First-principles data

Within r²SCAN+U, monoclinic YVW2O8 [P2/c, No. 13] is found to have an E_form of -2.60 eV atom⁻¹.
tetragonal Ti3BiTe [P4/nmm, No. 129] was studied in DFT-r2SCAN, where its E_form equals -0.36 eV atom⁻¹.
DyBiTe3 [R3m] was studied in r²SCAN+rVV10, where its E_form equals -0.95 eV atom⁻¹.
Within r²SCAN+rVV10, Bi4Te5S [Cm] is found to have an E_form of -0.28 eV atom⁻¹.
Within DFT-r2SCAN, hexagonal Li3LaPt2 [P6/mmm, No. 191] is found to have an E_form of -0.64 eV atom⁻¹.
Y3Te2 [C2/m] was studied in r²SCAN+rVV10, where its E_form equals -1.14 eV atom⁻¹.
tetragonal Ta3Te2 [I4/mmm, No. 139] was studied in vdW-DF-cx, where its E_form equals -0.25 eV atom⁻¹.
Within DFT-r2SCAN, monoclinic PrPdAu [C2/m, No. 12] is found to have an E_form of -0.83 eV atom⁻¹.
Within DFT-r2SCAN, orthorhombic Nb4GaB [Cmcm, No. 63] is found to have an E_form of -0.39 eV atom⁻¹.
triclinic Mg8Hg3SnSe12 [P1, No. 1] was studied in HSEsol, where its E_form equals -1.01 eV atom⁻¹.
Within DFT-r2SCAN, KNaBi2Ti4O12 [Amm2] is found to have an E_form of -2.68 eV atom⁻¹.
Within DFT-r2SCAN, tetragonal Ag2InGaS4 [I-42m, No. 121] is found to have an E_form of -0.59 eV atom⁻¹.
hexagonal yttrium heptatantalate (YTa7O19) [P-6c2, No. 188] was studied in DFT-r2SCAN, where its E_form equals -3.20 eV atom⁻¹.
hexagonal zirconium monoxide was studied in DFT-PBEsol, where its E_form equals -2.79 eV atom⁻¹.
GaAl2N3 [Cm] was studied in r²SCAN+rVV10, where its E_form equals -1.35 eV atom⁻¹.
Within DFT-r2SCAN, rhombohedral ScHf5N6 [R-3m, No. 166] is found to have an E_form of -1.98 eV atom⁻¹.
Ba3Ta2S7 [I4/mmm] was studied in r²SCAN+rVV10, where its E_form equals -1.86 eV atom⁻¹.
CuAlSnSe4 [I-4] was studied in r²SCAN+rVV10, where its E_form equals -0.60 eV atom⁻¹.
monoclinic MgTi3N4 [C2/m, No. 12] was studied in DFT-r2SCAN, where its E_form equals -1.77 eV atom⁻¹.
In the lab, Na2SO4 (Fddd) shows a formation enthalpy of -1387 kJ/mol (thenardite). thenardite (sodium sulfate) [Fddd, No. 70] was studied in DFT-r2SCAN, where its E_form equals -1.97 eV atom⁻¹.
triclinic Ba12Ru3WO28 [P-1, No. 2] was studied in DFT-r2SCAN, where its E_form equals -2.16 eV atom⁻¹.
trigonal BaCrReO6 [P312, No. 149] was studied in DFT-r2SCAN, where its E_form equals -2.35 eV atom⁻¹.
orthorhombic Ca2AgIn [Pmma, No. 51] was studied in DFT-r2SCAN, where its E_form equals -0.43 eV atom⁻¹.
Fe3Pt4Cu [P4/mmm] was studied in DFT-r2SCAN, where its E_form equals -0.32 eV atom⁻¹.
rhombohedral CaMnF6 [R-3, No. 148] was studied in r²SCAN+U, where its E_form equals -3.21 eV atom⁻¹.
Within DFT-r2SCAN, orthorhombic YZrGa3 [Cmmm, No. 65] is found to have an E_form of -0.60 eV atom⁻¹.
Within DFT-r2SCAN, monoclinic Ba4Sr2B36NH [Cm, No. 8] (no spin) is found to have an E_form of -0.47 eV atom⁻¹.
orthorhombic MgFeIr [Imma, No. 74] was studied in DFT-r2SCAN, where its E_form equals -0.23 eV atom⁻¹.
As measured, MoN (phase not stated) has a formation enthalpy of -17 kcal/mol, or -0.369 eV/atom. Within DFT-r2SCAN, δ3-molybdenum mononitride is found to have an E_form of -0.51 eV atom⁻¹.
Within DFT-HSE06, cubic PbSi53 [F-43m, No. 216] is found to have an E_form of 0.03 eV atom⁻¹.
full-Heusler YPd2Pb was studied in DFT-r2SCAN, where its E_form equals -0.74 eV atom⁻¹.
Within DFT-r2SCAN, monoclinic Zn3Ta2O8 [C2/c, No. 15] is found to have an E_form of -2.44 eV atom⁻¹.